DFT results

DFT-PBEsol run on SrZnGa intermetallic (#44) finished: Debye temperature from elastic constants = 276.5 K
r²SCAN+D3(BJ) run on Sc2Sb2SeS5 (Pm) finished: E_f = -1.3 eV per atom
DFT-PBEsol run on Pt2Ni3Al5 intermetallic (#123), (110) facet, 4.2 Å slab finished: near-Fermi-level density of states (DOS, window half-width ≈ 0.2 eV) = 0.621 states/eV per atom
hybrid DFT (HSE06) run on Ta2Ru3Pd3 intermetallic (#47), Ni_Pd center (next to 2 Pd, 6 Ru and 4 Ta), substituted fraction x = 1/12 finished: ΔE_sub = 0.4 eV
DFT (r2SCAN) run on WCo4Al (P-3m1), Fe substituting for Co (site 2 of 3), 1 in 24 finished: near-Fermi-level density of states (DOS, window half-width ≈ 0.4 eV) = 0.919 states/eV per atom, spin polarisation of the electronic states near the Fermi level = -39.02 %, total magnetic moment per cell = 41.86 Bohr magnetons, max. atomic spin moment m_s = 2.737 Bohr magnetons
DFT-PBEsol run on Sn4S4Se3Te (#8), In_Sn center (site 3 of 3), substituted fraction x = 1/8 finished: near-Fermi-level density of states (DOS, window half-width ≈ 0.4 eV) = 0.319 states/eV per atom
DFT (r2SCAN) run on Ta3MoN2 (P3m1), S substituting for N (next to 6 Ta), 1 in 8 finished: near-Fermi-level density of states (DOS, window half-width ≈ 0.4 eV) = 0.541 states/eV per atom
DFT (LDA) run on CrPd6In intermetallic (#123), neutral Pd_In center, pure-element reservoirs, 32-atom supercell (remark: doubtful: it includes the strain energy of another functional's geometry) finished: defect formation enthalpy ΔH_f = 1.8 eV
DFT (r2SCAN) run on barium cuprate (#152), neutral He_i center, simulation box of 36 atoms finished: maximum change in position of a host atom = 0.125 angstrom
hybrid DFT (HSE06) run on HfCoNiGa (F-43m), (110) surface, 8.5 Å film finished: calculated band gap = 0.0 eV
PET-OMat-S (machine-learned potential) run on AsSBr (#11), Si_As center, substituted fraction x = 1/8 (remark: doubtful: it includes the strain energy of another functional's geometry) finished: ΔE_sub = 0.0 eV
PET-OMat-S (machine-learned potential) run on ScIn4GaN6 (P3), Ge substituting for In (site 1 of 2), 1 in 12 finished: ΔE_sub = -0.5 eV
PBEsol+DMFT run on C15 TiCo2 finished: largest paramagnetic-state d-shell local moment at long times = 0.220 Bohr magnetons, max. instantaneous d moment = 1.633 Bohr magnetons
DFT (LDA) run on titanium ruthenium germanide TiRu4Ge3 (#47) finished: near-Fermi-level density of states (DOS, window half-width ≈ 0.4 eV) = 0.239 states/eV per atom
EAM (force field) run on FeCoPd2 intermetallic (#139), (100) facet, 3.7 Å slab finished: γ_surf = 1.8 J m-2
SCAN run on rhombohedral LaAlO3 (R-3c), Ru substituting for Al, 25% Ru finished: total magnetic moment per cell = 1 Bohr magnetons, max. atomic spin moment m_s = 0.774 Bohr magnetons
hybrid DFT (HSE06) run on strontium gold antimonide Sr2AuSb (#225) finished: unit-cell edge length a = 7.900 angstrom, mass density = 6.654 g/cm^3, mean NN distance = 3.421 angstrom, smallest interatomic separation = 3.421 angstrom
DFT (r2SCAN) run on Ga2B4As3Sb3 (P3m1), Si substituting for B (site 3 of 4), 1 in 12 finished: unit-cell edge length a = 3.800 angstrom, unit-cell parameter c = 18.65 angstrom, average distance from the dopant site to its 4 nearest neighbors = 2.541 angstrom, per-atom volume change ΔV/V_0 = 2.694 %
PBEsol+SOC run on IrNi intermetallic (#166), (10-10) facet, 5.3 Å slab finished: near-Fermi-level density of states (DOS, window half-width ≈ 0.2 eV) = 1.755 states/eV per atom, max. atomic spin moment m_s = 0.471 Bohr magnetons, maximum magnitude of the site-projected orbital moment = 0.040 Bohr magnetons
DFT (r2SCAN) run on HfTi7C2N2 (#25), neutral Va_Ti center (site 2 of 5), simulation box of 36 atoms finished: average outward movement of the atoms coordinating the defect site = 0.050 angstrom, maximum change in position of a host atom = 0.149 angstrom
DFT (r2SCAN) run on dichromium boride (#140), S_B center, substituted fraction x = 1/8 finished: near-Fermi-level density of states (DOS, window half-width ≈ 0.4 eV) = 0.782 states/eV per atom
DFT-PBEsol run on palladium thallium chloride PdTl2Cl6 (#225) finished: Poisson's ratio (Voigt–Reuss–Hill average) = 0.305, v_L (polycrystal) = 2.450 km s⁻¹, transverse elastic wave velocity in the polycrystal = 1.298 km s⁻¹, Debye temperature from elastic constants = 147.7 K
HSEsol run on Sc3VRu4 (P4/mmm) finished: near-Fermi-level density of states (DOS, window half-width ≈ 0.4 eV) = 0.335 states/eV per atom
DFT (r2SCAN) run on calcium carbide CaC6 (#194), neutral Ca_i center, in the calcium-rich limit, using a cell of 42 atoms (remark: doubtful: the cell, or its vacuum, may be too small for this result) finished: defect formation enthalpy ΔH_f = 0.7 eV